Formula & Case & Method & Remark & ΔE_ads for the molecularly adsorbed state (negative = stable) [eV] \\
\hline
amorphous Al2O3 with 7.2 OH per nm², carrying the product of O-H* + WF6 → O-WF5* + HF & H2 adsorbed, 1.11 nm² cell & r2SCAN+rVV10 & not checked against measurements; one patch of a glass that a learned potential made; the precursor's own reaction is doubtful; the slab has a lower form & -0.15 \\
clean (100)-oriented TiN surface & MoCl5 adsorbed on a full inhibitor layer of benzotriazole (bound by benzotriazole → C6H4N3* + ½ H2; 5.0 per nm²), less one molecule per cell,, simulation cell cross-section 1.78 nm² & optB88-vdW//r2SCAN+rVV10 & not checked against measurements; it binds more strongly between the inhibitors; its electronic state is in doubt; the adsorbed precursor is ionized, so this holds only at about one per cell & -1.13 \\
a-Si3N4 surface bearing 4.3 NH2 groups and 4.3 NH groups per nm² & WF6 adsorbed, simulation cell cross-section 1.16 nm² & optB88-vdW//r2SCAN+rVV10 & not checked against measurements; one patch of a glass that a learned potential made; the adsorbed molecule has a nearly broken bond; the slab has a lower form & -1.21 \\
pristine Mo(110) & MoCl5 adsorbed on a full inhibitor layer of pinacolborane (bound by HBpin → BC6H12O2* + ½ H2; 2.6 per nm²), simulation cell cross-section 1.54 nm² & optB88-vdW//r2SCAN+rVV10 & not checked against measurements; the adsorbed precursor is ionized, so this holds only at about one per cell & -2.05 \\
bare Co(0001) & bis(cyclopentadienyl)cobalt adsorbed on a full inhibitor layer of acetylacetone (enol) (bound by Hacac → C5H7O2* + ½ H2; 2.7 per nm²), 1.47 nm² cell & r2SCAN+rVV10 & not checked against measurements & -0.63 \\
pristine Cu(111) & (diethylamino)trimethylsilane adsorbed, simulation cell cross-section 0.88 nm² & optB88-vdW//r2SCAN+rVV10 & not checked against measurements & -0.87 \\
bare Ru(0001) & tris(dimethylamino)silane adsorbed on a full inhibitor layer of (dimethylamino)trimethylsilane (bound by SiMe3(NMe2) → SiC5H14N* + ½ H2; 1.9 per nm²), less one molecule per cell,, 1.57 nm² cell & optB88-vdW//r2SCAN+rVV10 & not checked against measurements & -1.55 \\
AlN(0001) with 3/4 ML NH2 and 1/4 ML NH3 on the top-layer Al atoms & dimethylbis(methylcyclopentadienyl)hafnium adsorbed, simulation cell cross-section 1.00 nm² & optB88-vdW//r2SCAN+rVV10 & not checked against measurements; the polar slab has an unscreened field & -0.94 \\
bare W(110) & bis(ethylbenzene)molybdenum adsorbed, 1.13 nm² cell & RPBE//r2SCAN+rVV10 & not checked against measurements; a lower, reacted state exists; a structure isn't fully relaxed; crowded by its periodic images; the adsorbed molecule has a nearly broken bond & -1.05 \\
model SiOCH: methylated a-SiO2, 2.8 Si-CH3 nm⁻², 1.4 OH nm⁻² & tris(dimethylamino)silane adsorbed, simulation cell cross-section 1.45 nm² & ωB97M-V//r2SCAN+rVV10 & not checked against measurements; one patch of a glass that a learned potential made; the slab may have a lower form & -0.87 \\
NH2/OH/NH-terminated amorphous Si2N2O (1.7, 3.4 and 3.4 groups/nm², respectively) & SiH4 adsorbed, simulation cell cross-section 1.18 nm² & HSE06-D3(BJ)//r2SCAN+rVV10 & not checked against measurements; one patch of a glass that a learned potential made; the slab has a lower form & -0.35 \\
Si(100)-(2×1), with one H on each dimer atom & GeH4 adsorbed, 1.18 nm² cell & ωB97M-V//r2SCAN+rVV10 & not checked against measurements & -0.26 \\
amorphous RuO2 film on Ru(0001) bearing 3.8 OH/nm² (model of the native oxide on Ru) & tetrakis(dimethylamido)hafnium adsorbed on a full inhibitor layer of aniline (bound by aniline + OH* → C6H6N* + H2O; 3.8 per nm²), less one molecule per cell,, simulation cell cross-section 1.57 nm² & r2SCAN+rVV10 & not checked against measurements; one patch of a glass that a learned potential made & -1.01 \\
pristine Pt(111) & MoOCl4 adsorbed, simulation cell cross-section 1.07 nm² & optB88-vdW//r2SCAN+rVV10 & not checked against measurements; its electronic state is in doubt & -1.81 \\
a-HfO2 with a surface OH coverage of 6.7 per nm² & tetrakis(dimethylamido)hafnium adsorbed on a full inhibitor layer of 1,2,4-triazole (bound by triazole + OH* → C2H2N3* + H2O; 4.2 per nm²), less one molecule per cell,, simulation cell cross-section 1.19 nm² & ωB97M-V//r2SCAN+rVV10 & not checked against measurements; one patch of a glass that a learned potential made & -1.34 \\
a-Ta2O5 with a surface OH coverage of 4.7 per nm² & MoCl5 adsorbed on a full inhibitor layer of aniline (bound by aniline + OH* → C6H6N* + H2O; 3.9 per nm²), less one molecule per cell,, simulation cell cross-section 1.27 nm² & r2SCAN+rVV10 & not checked against measurements; one patch of a glass that a learned potential made; the adsorbed precursor is ionized, so this holds only at about one per cell; the slab has a lower form & -1.09 \\
hydroxylated m-ZrO2(-111), bridging OH coverage 4.5 nm⁻² & pyridine adsorbed, simulation cell cross-section 1.33 nm² & ωB97M-V//r2SCAN+rVV10 & not checked against measurements; includes a rearrangement of the surface & -1.25 \\
buckled-dimer p(2×2) phase of the clean (100) face of germanium & Ge2H6 adsorbed, simulation cell cross-section 1.28 nm² & optB88-vdW//r2SCAN+rVV10 & not checked against measurements & -0.60 \\
a-WO3 surface (4.1 OH nm⁻²) representing the native oxide of tungsten & bis(cyclopentadienyl)ruthenium adsorbed, simulation cell cross-section 1.46 nm² & HSE06-D3(BJ)//r2SCAN+rVV10 & not checked against measurements; one patch of a glass that a learned potential made & -0.90 \\
adsorbate-free Si0.5Ge0.5(100) with p(2×2) dimer buckling & SiCl4 adsorbed, simulation cell cross-section 1.22 nm² & r2SCAN+rVV10 & not checked against measurements; one random arrangement of the alloy & -0.45 \\
a-MoO3 with 4.1 OH/nm² (Mo native oxide model) & MoO2Cl2 adsorbed on a full inhibitor layer of (dimethylamino)trimethylsilane (bound by SiMe3(NMe2) + H* → SiC3H9* + C2H7N; 2.7 per nm²), simulation cell cross-section 1.46 nm² & optB88-vdW//r2SCAN+rVV10 & not checked against measurements; a surface atom is drawn up, over an unknown barrier; one patch of a glass that a learned potential made & -0.50 \\